kravtsovite (PdAg₂S) by r²SCAN, from the optical spectrum -> intraband plasma energy ħω_p 2.25 eV